F bound to the N vacancy in TiAlN$_2$ in I4$_1$/amd (F next to 3 Al and 3 Ti, including the vacancy's formation, F taken from F2 gas, removed N referred to the pure element) was studied in RPBE on rescaled r²SCAN geometries (remark: not checked against measurements), where its solution energy without ZPE correction equals -0.14 eV and its energy of dissolution (r2SCAN ZPVE included) equals -0.11 eV.
One Cl2 molecule in sp²-bonded amorphous BN (most stable site in a single supercell, center 2.63 Å from the nearest unperturbed host atom, shortest guest–host distance d(Cl–N) = 2.40 Å) was studied in PBE0-D3(BJ) on r²SCAN+rVV10 geometries (remark: not checked against measurements; the glass is a bond-switching model; for the intact gas, which may also react with the glass), where its E(host + dissolved gas) − E(host) − E(free gas) equals 0.61 eV.
Within PBEsol on r²SCAN geometries, copper interstitial in hydrogenated SiCN glass, 21 at.% hydrogen (q = 0, average of the lowest-energy sites of the cells) (remark: not checked against measurements; the glass is a bond-switching model; charge or spin leaves the guest in some cells; the guest binds to a flaw of the glass in some cells; the glass settled further in some cells) is found to have an insertion energy relative to bulk Cu of 0.80 eV and a solution energy with a gas-phase Cu atom as reference of -3.27 eV.
O bound to the Ni vacancy in nickel monoaluminide in Pm$\bar{3}$m (4 Al and 1 Ni around the O atom, energy to form the vacancy counted, O$_2$ gas as the O source, removed Ni placed in a pure Ni reservoir) was studied in r²SCAN+rVV10 on rescaled r²SCAN geometries (remark: not checked against measurements), where its solution energy without ZPE correction equals -1.05 eV and its energy of dissolution (r2SCAN ZPVE included) equals -1.03 eV.
Within rev-vdW-DF2 on r²SCAN+rVV10 geometries, one CO2 molecule in B/P co-doped amorphous silica (3 B and 2 P per 14 Si, Si$_{28}$B$_6$P$_4$O$_{75}$ supercell) (most stable site in a single supercell, center 2.8 Å from the nearest unperturbed host atom, shortest guest–host distance d(C–O) = 2.82 Å) (remark: not checked against measurements; the glass is a bond-switching model) is found to have an E(host + dissolved gas) − E(host) − E(free gas) of -0.38 eV.
Copper substituting for titanium (CuTi) in dititanium nitride in P4$_2$/mnm (Δμ$_i$ ≤ 0 and vacancy E$_f$ ≥ 0 as the only bounds on the rich limits, no limits from other compounds) was studied in RPBE on r²SCAN geometries (remark: not checked against measurements), where its heat of solution of bulk copper at the Ti-rich limit equals 3.06 eV and its heat of solution of bulk copper at the N-rich limit equals 1.28 eV.
Aluminum substituting for tantalum (AlTa) in Ta$_4$N$_5$ in I4/m (Δμ$_i$ ≤ 0 and vacancy E$_f$ ≥ 0 as the only bounds on the rich limits, no limits from other compounds) was studied in RPBE on r²SCAN geometries (remark: not checked against measurements), where its heat of solution of bulk aluminum at the Ta-rich limit equals 0.48 eV and its heat of solution of bulk aluminum at the N-rich limit equals -1.29 eV.
an extra Sr atom in organosilicate glass (SiCOH) with CH2 as a quarter of its bridges (charge +2, Fermi level at mid-gap, mean over cells' lowest sites) was studied in DFT (r2SCAN) (remark: not checked against measurements; the glass is a bond-switching model), where its insertion energy relative to bulk Sr equals -1.06 eV and its solution energy with a gas-phase Sr atom as reference equals -2.89 eV.
Within DD-PBE0 on r²SCAN geometries, ruthenium interstitial in amorphous HfAl$_2$O$_5$ (charge +2, Fermi level at the gap centre, ⟨lowest-energy site⟩ averaged over the simulation cells) (remark: not checked against measurements; a learned potential made the glass; the glass settled further in some cells) is found to have a solution energy with a gas-phase Ru atom as reference of -3.69 eV.
Within PBEsol on r²SCAN geometries, platinum interstitial in amorphous Ta$_4$N$_5$ (atom relaxed after insertion at the largest voids, unweighted mean over sites) (remark: not checked against measurements; a learned potential made the glass) is found to have an insertion energy relative to bulk Pt of 0.11 eV.
Within DFT (r2SCAN), F trapped at a vacancy in Ir in Fm-3m (F next to 9 Ir, including the vacancy's formation, F taken from HF with release of H2) (remark: not checked against measurements) is found to have a solution energy without ZPE correction of 4.55 eV and a ZPE-corrected solution energy of 4.47 eV.
Within r²SCAN on r²SCAN+rVV10 geometries, one Xe atom in amorphous SiCN:H with a hydrogen content of 39 at.% (simulation cell Si$_{36}$N$_{22}$C$_{28}$H$_{54}$) (most stable site in a single supercell, center 2.11 Å from the nearest unperturbed host atom, shortest guest–host distance d(Xe–H) = 2.76 Å) (remark: not checked against measurements; the glass is a bond-switching model) is found to have an E(host + dissolved gas) − E(host) − E(free gas) of 0.60 eV.
Within DFT (r2SCAN), interstitial helium (He$_\text{i}$) in copper dialuminide in I4/mcm (most stable site, He next to 2 Al, host Al displaced off the lattice sites, He taken from He gas) (remark: not checked against measurements) is found to have a solution energy without ZPE correction of 2.27 eV and a ZPE-corrected solution energy of 2.35 eV.
ruthenium interstitial in amorphous ZrO$_2$ (charge +2, Fermi level at the gap centre, ⟨lowest-energy site⟩ averaged over the simulation cells) was studied in DD-PBE0 on r²SCAN geometries (remark: not checked against measurements; a learned potential made the glass), where its solution energy with a gas-phase Ru atom as reference equals -4.55 eV.
Within HSE06 on r²SCAN geometries, a-SiOₓ, x = 1.5, with a single Cu interstitial (q = 0, average of the lowest-energy sites of the cells) (remark: not checked against measurements; the glass is a bond-switching model; the glass settled further in some cells) is found to have a solution energy with a gas-phase Cu atom as reference of -0.65 eV.
Within RPBE on r²SCAN geometries, aluminum interstitial in amorphous Ru$_{50}$Ti$_{50}$ (atom relaxed after insertion at the largest voids, unweighted mean over sites) (remark: not checked against measurements; a learned potential made the glass; the glass settled further at some sites) is found to have an insertion energy relative to bulk Al of -1.06 eV.